DFT results

Cs2SiH6 (space group Fm-3m), uniaxial [001] strain of -1% | HSE06 | electron effective mass: 0.43 m_e
rhombohedral BiAlO3, biaxially strained by +1% in the (10-10) plane | r2SCAN | electron effective mass: 0.37 m_e
CsYHgSe3 (space group Cmcm), +1.5% axial strain along [010] at fixed cross-section | PBEsol | electron effective mass: 0.21 m_e
La2Hf2O5Se2 (space group I4/mmm) | r2SCAN | electron effective mass: 0.60 m_e
Ba2LaSbO6 (space group R-3), biaxially strained by -0.5% in the (0001) plane | LDA | electron effective mass: 0.62 m_e
CO2 (space group P42/mnm), under 2 GPa | r2SCAN+D3(BJ) | electron effective mass: 0.76 m_e
In3Al3P4As2 (space group P3m1), biaxially strained by +2% in the (0001) plane | PBEsol | electron effective mass: 0.09 m_e
Al2Si4S11 (space group P-1) | r2SCAN+D3(BJ) | electron effective mass: 0.95 m_e
NaCaLuH6 (space group P-6), under biaxial strain of +1.6% in the (11-20) plane, other dimensions fixed | PBEsol (remark: doubtful) | electron effective mass: 1.05 m_e
TaNb2VO10 (space group Cm), under 6 GPa | r2SCAN | electron effective mass: 0.82 m_e
C6H16I2N2Pd (space group C2/c), at 1 GPa | r2SCAN | electron effective mass: 1.08 m_e
La2Y3ScS9 (space group P3m1) | r2SCAN | electron effective mass: 2.29 m_e
C5H11NO2 (space group P21/c) | LDA | electron effective mass: 2.57 m_e
SrO2 (space group Pnma), +1.5% biaxial strain in the (010) plane, other dimensions held | HLE17 (remark: doubtful: the k-points may have missed a band edge, or a crossing of bands) | electron effective mass: 1.39 m_e
SnO2 (space group Fd-3m) | PBEsol | electron effective mass: 0.32 m_e [experimental value: SnO2 (P42/mnm): electron mass = 0.3 m_e (density-of-states)]
Sc2VAsO8 (space group I-4) | PBEsol | electron effective mass: 3.35 m_e